GGA-PBEsol gives ZrSiC2 (P3m1) (in the unit cell of TiSiC2) (remark: without LO-TO splitting) a highest Γ-point phonon frequency of 949 cm-1. GGA-PBE gives ZrHfZn2O6 (P4/mmm) (remark: doubtful) an electronic DOS in a window of about ±0.2 eV centered on the Fermi energy of 0.230 states/eV per atom. WC gives NiTlCs2F6 (Fm-3m) a magnetization M of 0.10 Bohr magnetons per atom. GW (G0W0@PBE) predicts that rock-salt rubidium bromide (Fm-3m) (biaxial ε∥ = +1%, (001) plane) has a calculated energy gap of 6.71 eV. In experiments on unstrained RbBr (NaCl structure, Fm-3m), the band gap is 7.51 eV. MACE-MPA-0 (machine-learned potential) gives Nb2TaK3O9 (Cm) a wavenumber of the lowest-lying optical phonon at the Brillouin zone centre (negative if imaginary) of 71.36 cm-1. SevenNet-l3i5 (machine-learned potential) predicts that NiAs-type NiTe (P63/mmc) has a wavenumber of the lowest-lying optical phonon at the Brillouin zone centre (negative if imaginary) of 12.69 cm-1. GGA-PBE gives SnIn (Cmme) (biaxial ε∥ = -3%, (100) plane) a longest In–X distance (X = first-shell neighbor) of 3.520 angstrom and a strain along the (100) plane normal of 5.014 %. r²SCAN gives In4BP3Sb2 (R3m) an electronic DOS in a window of about ±0.2 eV centered on the Fermi energy of 0.128 states/eV per atom. MACE-MPA-0 (machine-learned potential) gives MoTiN2 (Pmm2) a bulk elastic modulus of 377 GPa. GGA-PBEsol predicts that AlSrSiH (P3m1) (in the unit cell of SrAlGeH) has a polycrystalline shear modulus in the Voigt-Reuss-Hill approximation of 40.96 GPa, a polycrystalline Young's modulus (Hill) of 96.66 GPa, an elastic stiffness coefficient c11 of 140.9 GPa, an elastic stiffness coefficient c12 of 37.74 GPa and an elastic stiffness coefficient c13 of 21.77 GPa. DFT-LDA gives Ti2SrBaSe6 (P4/mmm) (2 GPa) a calculated energy gap of 0.00 eV. r²SCAN gives dolomite-type BaB2SnO6 a formation enthalpy of -2.63 eV per atom.